Calculated properties

- gas-phase oxidative addition MoCp(CO)(NO) + NH3 → MoH(NH2)Cp(CO)(NO): ωB97M-V//ωB97X-D3(BJ) (ωB97X-V for some structures) (remark: this method missed its lab check on transition metals' reaction enthalpies) reaction enthalpy at 298 K -46.1 kJ/mol, Gibbs energy of reaction at 100 °C and 1 bar 11.6 kJ/mol, Gibbs energy of reaction at 200 °C and 1 bar 26.9 kJ/mol, Gibbs energy of reaction at 300 °C and 1 bar 42.1 kJ/mol, Gibbs energy of reaction at 400 °C and 1 bar 57.0 kJ/mol
- V_O–F complex near the a-SiO2/a-InGaZnO4 interface, model 2, within non-crystalline InGaZnO4, 3.4 Å from interface no. 2: DFT-r2SCAN (remark: one site in one model; not checked against measurements) binding energy (positive if bound) relative to a free F atom (charge +1 before and after) 5.97 eV, binding energy (positive if bound) relative to a free F atom (Fermi level at the CBM of amorphous InGaZnO4) 5.70 eV
- reaction C2H2* → 2 CH* on N-terminated ε-TaN(10-11): RPBE//rev-vdW-DF2 (remark: a much lower path may exist) activation barrier from the adsorbed reactant 2.25 eV, energy of the transition state relative to the gas-phase reactant -0.67 eV
- LaRh2B2C (I4/mmm), r2SCAN structure: DFT-r2SCAN product ρλ of resistivity and mean free path (constant mean free path, along a) 12.6 ×10⁻¹⁶ Ω m², product ρλ of resistivity and mean free path (constant mean free path, along c) 20.8 ×10⁻¹⁶ Ω m², product ρλ of resistivity and mean free path (constant mean free path, from the conductivity's mean over directions) 14.5 ×10⁻¹⁶ Ω m²
- ordinary Si–Si bond with additional Cl in the vicinity of the interface of SiO2 with (001) silicon (model 2), 1.9 angstroms inside the silicon from interface 1: TASK (remark: one site in one model; the passivant doesn't stay bonded at the defect; the defect moves or rebonds away from this site; includes a wider rearrangement of the stack; the same calculation in HSE06 missed its lab check) transition level above valence band of Si (+1/-1) 0.26 eV
- the reaction CH3CH2CH2* → CH3CH2CH* + H* on Mo(321): harmonic transition-state theory on r2SCAN+rVV10//rev-vdW-DF2 (remark: the same calculation in rev-vdW-DF2 missed its lab check on barriers) log10 of the forward rate constant in s⁻¹ (200 °C) 6.6, log10 of the forward rate constant in s⁻¹ (300 °C) 7.7, log10 of the forward rate constant in s⁻¹ (400 °C) 8.4, log10 of the backward rate constant in s⁻¹ (300 °C, per site at unit coverages) 5.1
- InGaZnO4 (amorphous, low density, 5.24 g/cm³), In atom (neighbours O at 2.01, 2.02, 2.11 and 2.12 Å; nearest metal Ga at 3.24 Å; 2.64 Å from the defect) at interstitial H (charge +1; as a hydroxyl; nearest metals Zn at 2.4 Å, In at 2.6 Å, In at 2.9 Å, In at 3.1 Å and Ga at 3.2 Å): LAK ΔSCF on r2SCAN geometries (remark: not checked against measurements; a learned potential made the glass; without the cell's charged background, about 0.2 eV higher per unit of positive charge) core-level In 3d binding-energy shift (relative to its element's mean in the defect-free film) 0.67 eV
- CH3C(NH)NH2 on the Al/Co-terminated (110) surface of CoAl: optB88-vdW//rev-vdW-DF2 (remark: the same calculation in rev-vdW-DF2 missed its lab check) adsorption energy (negative if bound) -1.71 eV, formation energy (against CH4(g), NH3(g) and H2(g)) 1.05 eV
- NiAl (No. 221), step along [010] on the Al-terminated (100) surface, 1 ML step without reconstruction, from vicinal (501) (w_terrace = 14.3 Å), 2nd most stable step-edge termination at mid-range μ in PBEsol, CN_min = 6 (Al), ΔN_Al = +0.5 per period referenced to bulk and terraces: DFT-PBEsol (remark: may include a rearrangement that the flat terrace's cell can't make) lowering of the step energy by relaxation (per period) 169 meV
- bilayer 3R-MoSe2 with stacking sequence AbA-BcB from bottom to top, εxx = εyy = -4%, atomic planes listed from the bottom, A/B/C for anions and a/b/c for cations: DFT (LDA) (remark: not checked against measurements) valence band maximum relative to the vacuum above -5.412 eV, conduction band minimum relative to the vacuum above -4.314 eV
- gaseous GeCl3(NEt2), name: trichloro(diethylamino)germane: ωB97X-D3(BJ) zero-point energy 3.951 eV
- OH⁻ attack on the germanium model cluster GeH(GeH3)(OH)-H in water with cleavage of the Ge–H bond, with 3 extra explicit water molecules and 1 M etchant, via an associative route: ωB97M-V/C-PCM//B3LYP-D4 (remark: this method missed its lab check) Gibbs energy of the product complex relative to the separated reactants (25 °C) 0.9 kJ/mol